DFT results

formula & symmetry & case & functional & remark & result \\
\hline
MgSc$_{2}$HfO$_{6}$ & R3, no. 146 & - & DFT-PBEsol & - & computed smallest direct gap 4.614 eV \\
SiTe$_{2}$ & Pa$\bar{3}$, no. 205 & +1.6% uniaxial strain parallel to [111] & DFT-r2SCAN & - & density of states within about 0.4 eV of the Fermi level 0.564 states/eV per atom; energy relative to the unstrained cell 1.388 meV/atom; uniaxial stress, positive in tension 1.005 GPa \\
Pb$_{3}$CdS$_{2}$Se$_{2}$ & R3m, no. 160 & (11$\bar{2}$0) in-plane biaxial strain of -0.75% & PET-OMAD-S (machine-learned potential) & - & energy relative to the unstrained cell 0.652 meV/atom; mean in-plane stress, positive in tension -0.561 GPa \\
W$_{2}$FeB$_{2}$ & P4/mbm, no. 127 & +0.5% uniaxial strain parallel to [001] & PET-OMat-S (machine-learned potential) & - & volume 10.6 Å³/atom \\
BiVO$_{3}$ & R3c, no. 161 & - & DFT-r2SCAN & - & magnetic moment 0.40 μB/atom \\
AgAlTiSe$_{4}$ & I$\bar{4}$, no. 82 & - & CAM-B3LYP & - & computed smallest direct gap 5.080 eV; median energy of the optical transitions 8.473 eV \\
Hf$_{2}$TaB$_{6}$ & P6/mmm, no. 191 & - & DFT-PBEsol & - & formation energy -0.96 eV/atom \\
CdMnTe$_{2}$ & Cm, no. 8 & under biaxial strain of +2% in the (001) plane, other dimensions fixed & DFT-PBEsol & - & largest spin moment on one atom 4.169 μB; energy relative to the unstrained cell 7.042 meV/atom; mean in-plane stress, positive in tension 1.750 GPa \\
Ta$_{3}$MoC$_{4}$ & I4/mmm, no. 139 & - & PET-OMAD-S (machine-learned potential) & - & shear modulus (Hill average) 153.4 GPa; Young's modulus (Hill average) 395.4 GPa; elastic constant C11 642.9 GPa; elastic constant C12 151.5 GPa; elastic constant C13 140.6 GPa; elastic constant C33 657.6 GPa \\
Ta$_{2}$CoSi$_{2}$ & P4/mbm, no. 127 & - & DFT-r2SCAN & - & bulk modulus 227 GPa \\
WAu$_{4}$ & I4/mmm, no. 139 & - & DFT-HSE06 & - & formation energy 0.24 eV/atom \\
Pd3Co2In2 & C2/m & - & PBEsol+SOC & - & largest spin moment on one atom 1.535 μB; largest orbital moment on one atom, in size 0.091 μB \\
Mg$_{4}$Pd$_{3}$Cu & R$\bar{3}$m, no. 166 & - & DFT-HSE06 & without LO-TO splitting & highest zone-center phonon 283 cm-1 \\
TiCuB & Cmcm, no. 63 & - & PET-OMat-S (machine-learned potential) & - & volume 11.0 Å³/atom \\
CsNiRhCl6 & P-31m & +1.5% shear strain between [11-20] and [1-100] & DFT-PBEsol & - & largest spin moment on one atom 1.223 μB; energy relative to the unstrained cell 0.042 meV/atom; shear stress 0.076 GPa \\
Cr2Rh3 & I4/mmm & +2.25% shear strain between [110] and [001] & DFT-r2SCAN & - & mean distance to the nearest neighbour 2.530 Å; shortest distance from Rh to its first shell of neighbours 2.516 Å; longest distance from Rh to its first shell of neighbours 2.856 Å \\